Simulation summary

Calculations on tris(methylcyclopentadienyl)yttrium adsorbed on a full inhibitor layer of aniline (bound by aniline + OH* → C6H6N* + H2O; 4.2 per nm²), less one molecule per cell, on OH-terminated amorphous HfO2 (6.7 OH nm⁻²) (surface cell area 1.19 nm²) with rev-vdW-DF2//r2SCAN+rVV10 (remark: not checked against measurements; one patch of a glass that a learned potential made) yield a molecular adsorption energy (negative if bound) of -0.84 eV. With optB88-vdW//r2SCAN+rVV10, we obtain for MoCl5 adsorbed on a full inhibitor layer of methanesulfonic acid (bound by MeSO3H → CH3SO3* + ½ H2; 5.6 per nm²), less one molecule per cell, on bare TiN(100) (1.78 nm² cell) (remark: not checked against measurements; the adsorbed precursor is ionized, so this holds only at about one per cell) a molecular adsorption energy (negative if bound) of -1.43 eV. With optB88-vdW//r2SCAN+rVV10, we obtain for tetrakis(dimethylamido)hafnium adsorbed on a full inhibitor layer of CF3C2H4SH (bound by CF3C2H4SH → C3H4SF3* + ½ H2; 5.7 per nm²), less one molecule per cell, on Ru (0001), bare (surface cell area 1.57 nm²) (remark: not checked against measurements; the reference layer relaxed to a lower form) a molecular adsorption energy (negative if bound) of -0.75 eV. With r2SCAN+rVV10, we obtain for bis(ethylbenzene)molybdenum adsorbed on amorphous SiO2 with 4.1 Si-CH3 per nm² (1.45 nm² cell) (remark: not checked against measurements; one patch of a glass that a learned potential made; the slab may have a lower form) a molecular adsorption energy (negative if bound) of -0.71 eV. With HSE06-D3(BJ)//r2SCAN+rVV10, we obtain for H2 adsorbed on amorphous Ta2O5 with 4.7 OH/nm² after O-H* + Mo(C6H6)2 → O-Mo(C6H6)(C6H6·H)* (surface cell area 1.27 nm²) (remark: not checked against measurements; one patch of a glass that a learned potential made; the slab has a lower form) a molecular adsorption energy (negative if bound) of -0.10 eV. Calculations on bis(ethylcyclopentadienyl)ruthenium adsorbed on a full inhibitor layer of 1,2-ethanedithiol (bound by ethanedithiol → C2H5S2* + ½ H2; 6.1 per nm²) on Cu (111), bare (surface cell area 1.48 nm²) with optB88-vdW//r2SCAN+rVV10 (remark: not checked against measurements) yield a molecular adsorption energy (negative if bound) of -0.88 eV. Calculations on H2 adsorbed on β-Si3N4(0001) with 6.0 OH and 6.0 NH per nm², carrying the product of Mo(cht)(CO)3 → Mo(cht)(CO)2* + CO (surface cell area 1.50 nm²) with HSE06-D3(BJ)//r2SCAN+rVV10 (remark: not checked against measurements; the precursor's own reaction is doubtful; the slab has a lower form) yield a molecular adsorption energy (negative if bound) of -0.09 eV. Calculations on bis(ethylbenzene)molybdenum adsorbed on a full inhibitor layer of butanethiol (bound by BuSH → C4H9S* + ½ H2; 6.1 per nm²), less one molecule per cell, on W (110), bare (surface cell area 1.48 nm²) with r2SCAN+rVV10 (remark: not checked against measurements; a structure isn't fully relaxed; the reference layer relaxed to a lower form) yield a molecular adsorption energy (negative if bound) of -0.62 eV.